formula & system & theory & remark & result \\
\hline
α-cristobalite SiO2(101) with 4.9 single silanols per nm² & band of the rock of CH3 bonded to Si (mixed with the antisymmetric Si-C stretch of CH3 bonded to Si; the 2nd highest in wavenumber of 3 such; 2 modes per cell) at the reacting site after the step Hf-O-H* + SiMe3(NMe2) → Hf-O-SiMe3* + HNMe2 (earlier: HfCl4 binds at O-H and loses Cl as HCl, then H2O replaces the grafted group's Cl with OH, releasing HCl (three times)), 1.6 nm² cell & r2SCAN+rVV10 & such values missed their lab check in r2SCAN+rVV10; the product may have lower forms & harmonic wavenumber of the band's lowest mode 763 cm-1; harmonic wavenumber of the band's highest mode 769 cm-1; harmonic wavenumber (as seen by a field normal to the surface) 763 cm-1; harmonic wavenumber (as seen by a field parallel to the surface) 768 cm-1 \\
slab of Ge(110) whose top-layer atoms are each capped with one H & etch step (*Ge)(*GeH)2GeF + HF(g) → (*GeH)2GeF2 + *GeH (HF breaking the Ge-Ge back bond), 1.36 nm² cell & HSE06-D3(BJ)//r2SCAN+rVV10 & not checked against measurements & adsorption energy before reaction (negative if bound) -0.40 eV; reaction energy (from the separated reactants to the product) 0.13 eV \\
V_Ga near the interface of pseudomorphic Al$_{0.5}$Ga$_{0.5}$N on GaN(0001) & 3.5 Å into the Al0.5Ga0.5N from interface 2, the N face, (000-1), of GaN against Al0.5Ga0.5N, at a site bonded to 4 N & r²SCAN & one site in one model; a broken-symmetry spin state; the same calculation in HSE06 missed its lab check & effective correlation energy U (charge 0) 0.91 eV \\
(0001) surface of β-Si$_{3}$N$_{4}$ bearing 6.0 NH$_{2}$ and 6.0 NH per square nanometer & band of the twist of NH2 bonded to Hf and Si (mixed with the rock of NH2 bonded to Hf and Si; the lower in wavenumber of 2 such; one mode per cell) at the reacting site before the step N-H* + N-Hf(NH2)3* → (N)2Hf(NH2)2* + NH3 (earlier: HfCl4 binds at N-H and loses Cl as HCl, then NH3 replaces the grafted group's Cl with NH2, releasing HCl (three times)), 1.5 nm² cell & PBEsol & such values missed their lab check in r2SCAN+rVV10 & harmonic wavenumber 909 cm-1 \\